First-principles data

r2SCAN + spin-orbit coupling gives hole transport in ZnNa₂Ge₂S₆ (space group Cc, no. 9) a Seebeck coefficient at 900 K (doping 1e+18 per cm³) of 745 μV/K, a Seebeck coefficient at 900 K (doping 1e+19 per cm³) of 547 μV/K, a Seebeck coefficient at 900 K (doping 1e+20 per cm³) of 350 μV/K and a Seebeck coefficient at 900 K (doping 1e+21 per cm³) of 164 μV/K.

DFT (r2SCAN) gives ZnGeAs2 (space group P-4m2) (at 300 K) a cubic forces at classical thermal displacements percent of harmonic of 16, a four phonon percent of heat carrying phonons scattering of 10 and a tunnelling percent of conductivity of 0.00.

r2SCAN+rVV10 gives Sn5Se7 (space group C2/m) a mean phonon frequency (Sn) of 99 cm-1 and a mean phonon frequency (Se) of 122 cm-1.

HSE06 + spin-orbit coupling gives holes in BaAl2Se4 (space group Cccm) a Seebeck coefficient at 900 K (doping 1e+18 per cm³) of 715 μV/K, a Seebeck coefficient at 900 K (doping 1e+19 per cm³) of 516 μV/K, a Seebeck coefficient at 900 K (doping 1e+20 per cm³) of 320 μV/K and a Seebeck coefficient at 900 K (doping 1e+21 per cm³) of 136 μV/K.